- cubic GaSb in F4̄3m, No. 216, struck Ga lattice atom, struck atom bonded to 4 Sb, 15.7 eV transferred, single event, 144 atoms per cell, 0 K, initial momentum along [-1 -0.72 0.65], 11° off the direction to a bonded atom, Sb lying 2.6 Å downrange at a lateral offset of 0.5 Å: PBEsol on r2SCAN geometries (remark: not checked against measurements) stored energy of the relaxed damage 4.83 eV
- HfO₂, struck O lattice atom, monoclinic baddeleyite lattice (a < b < c, β = 99°), single 22.6 eV recoil of an atom with 3-fold Hf coordination, simulation box of 192 atoms at 0 K, initial velocity roughly 3° from [010] and 40° from the vector to a bonded neighbor, along a line passing 1.2 Å from the O atom 2.5 Å in front: RPBE on r2SCAN geometries (remark: not checked against measurements) stored energy of the relaxed damage 4.80 eV